{"compound": "In1 Te4 V1", "space_group": "P2/m", "system": "biaxially strained by +2.25% in the (001) plane, cell otherwise fixed", "method": "PBE+D3(BJ)", "calculated bandgap [eV]": 0.00}
{"compound": "AuCu6", "space_group": "R-3m", "system": "-1.5% uniaxial strain along [0001], other dimensions held", "method": "DFT-PBEsol", "electronic density of states near the Fermi level (within about 0.2 eV) [states/eV per atom]": 0.300, "strain energy [meV per atom]": 2.881}